Computed values

PBEsol gives LuInGa2O6 in R3 (-1.6% biaxial strain in the (0001) plane) a lattice strain perpendicular to the (0001) planes of 1.445 %.
PBE+D3(BJ) gives HfSn3Se8 in P-3m1 (-1.2% biaxial strain in the (0001) plane) a lattice strain perpendicular to the (0001) planes of 1.184 %.